Simulation summary

Calculations on ordered SrHf0.5Ti0.5O3 [I4/m, No. 87] (+2.4% equibiaxial strain in (110), other strain components zero) with PBEsol (remark: doubtful) yield a strain energy per atom of 18.04 meV atom⁻¹. With PET-OMat-S (machine-learned potential), we obtain for Ba2 O9 Sr1 Ti3 [P4mm, No. 99] (biaxially strained by -2.4% in the (001) plane) a strain energy per atom of 9.165 meV atom⁻¹ and a mean in-plane stress σ∥ (positive = tensile) of -3.671 GPa. With PET-OMat-S (machine-learned potential), we obtain for orthorhombic Ni2Si (uniaxial strain ε = +2% along [100]) a strain energy per atom of 1.484 meV atom⁻¹ and a stress along the uniaxial loading direction (positive for tension) of 2.083 GPa. Calculations on ordered NiGe0.125Si0.875 [Pm, No. 6] (uniaxial strain ε = +1.2% along [001]) with PBE (remark: doubtful) yield a strain energy per atom of 1.034 meV atom⁻¹. With PET-MAD-S 1.6+D3(BJ) (machine-learned potential), we obtain for ordered RuGe0.25Si0.75 [R3, No. 146] (biaxially strained by +3.6% in the (11-20) plane) a strain energy per atom of 30.71 meV atom⁻¹ and a mean in-plane stress σ∥ (positive = tensile) of 10.14 GPa. Calculations on Hf1 Ni4 Sn1 [F-43m, No. 216] (biaxially strained by +2% in the (001) plane) with PET-OMAD-S (machine-learned potential) yield a strain energy per atom of 6.549 meV atom⁻¹ and a mean in-plane stress σ∥ (positive = tensile) of 3.913 GPa. Calculations on Sc2AlN3 [I4/mmm] (+2.4% biaxial strain in the (110) plane, other dimensions held) with LDA yield a strain energy per atom of 18.53 meV atom⁻¹ and a mean in-plane stress σ∥ (positive = tensile) of 11.75 GPa. Calculations on Ge1 Sn2 Te3 [P-3m1, No. 164] (biaxially strained by -2% in the (11-20) plane) with PBE (remark: doubtful) yield a strain energy per atom of 7.113 meV atom⁻¹. Calculations on Mg4SeTe3 [Cm] (-1.5% biaxial strain in the (001) plane) with PBE yield a strain energy per atom of 2.477 meV atom⁻¹ and a mean in-plane stress σ∥ (positive = tensile) of -0.767 GPa. With r²SCAN+D3(BJ), we obtain for S1 Se1 Sn1 [P-3m1, No. 164] (biaxially strained by -2.4% in the (0001) plane) a strain energy per atom of 13.83 meV atom⁻¹ and a mean in-plane stress σ∥ (positive = tensile) of -3.905 GPa. With r²SCAN, we obtain for Sb2 Se5 Sn2 [Cm, No. 8] (uniaxial strain ε = -1% along [100]) a strain energy per atom of 0.476 meV atom⁻¹ and a stress along the uniaxial loading direction (positive for tension) of -0.508 GPa. With PET-OMat-S+D3(BJ) (machine-learned potential), we obtain for zinc-blende InP [F-43m, No. 216] (biaxially strained by -1% in the (001) plane) a strain energy per atom of 1.374 meV atom⁻¹ and a mean in-plane stress σ∥ (positive = tensile) of -0.856 GPa. Calculations on ordered Ba0.5Sr0.5HfO3 [Pmm2, No. 25] (biaxially strained by +3% in the (100) plane) with PBE yield a strain energy per atom of 24.24 meV atom⁻¹. Calculations on Cr1 N2 Ti1 [P4/mmm, No. 123] (biaxially strained by -2.4% in the (110) plane) with PBEsol (remark: doubtful) yield a strain energy per atom of 24.37 meV atom⁻¹. With PBEsol, we obtain for ordered AlAs0.75Sb0.25 [R3m, No. 160] (+3.6% equibiaxial strain in (10-10), other strain components zero) a strain energy per atom of 29.08 meV atom⁻¹ and a mean in-plane stress σ∥ (positive = tensile) of 4.932 GPa. Calculations on ordered Ta0.5Nb0.5P [Imm2, No. 44] (biaxially strained by -1.6% in the (001) plane) with PBE yield a strain energy per atom of 9.912 meV atom⁻¹ and a mean in-plane stress σ∥ (positive = tensile) of -6.061 GPa. With rigid-ion Morse (force field), we obtain for Mg1 O6 Zn5 [P31m, No. 157] (+2% equibiaxial strain in (10-10), other strain components zero) a strain energy per atom of 8.484 meV atom⁻¹ and a mean in-plane stress σ∥ (positive = tensile) of 5.571 GPa. Calculations on ordered Ge0.5Si0.5O2 [I-4, No. 82] (biaxially strained by -2% in the (001) plane) with WC yield a strain energy per atom of 1.215 meV atom⁻¹ and a mean in-plane stress σ∥ (positive = tensile) of -0.645 GPa. With EAM (force field), we obtain for Al3 Co1 Ni2 [P4/mmm, No. 123] (+2% equibiaxial strain in (001), other strain components zero) a strain energy per atom of 9.736 meV atom⁻¹ and a mean in-plane stress σ∥ (positive = tensile) of 6.546 GPa. Calculations on SnPb2SeTe2 [P-3m1] (-1.2% uniaxial strain along [11-20]) with PBEsol yield a strain energy per atom of 0.767 meV atom⁻¹ and a stress along the uniaxial loading direction (positive for tension) of -0.643 GPa. Calculations on WZ GaAs (biaxially strained by -2% in the (10-10) plane) with PBEsol yield a strain energy per atom of 8.842 meV atom⁻¹ and a mean in-plane stress σ∥ (positive = tensile) of -3.208 GPa. With PBEsol, we obtain for ordered In0.5Al0.5BSb2 [Cm, No. 8] (-3% equibiaxial strain in (001), other strain components zero) (remark: doubtful) a strain energy per atom of 23.41 meV atom⁻¹. With PET-OMat-S (machine-learned potential), we obtain for HfWO5 [Pmn21] (-3.6% uniaxial strain along [100]) a strain energy per atom of 15.89 meV atom⁻¹ and a stress along the uniaxial loading direction (positive for tension) of -9.637 GPa. With r²SCAN, we obtain for Cd3 Pb3 S2 Se4 [P4mm, No. 99] (biaxially strained by -0.8% in the (110) plane) a strain energy per atom of 1.625 meV atom⁻¹ and a mean in-plane stress σ∥ (positive = tensile) of -1.139 GPa.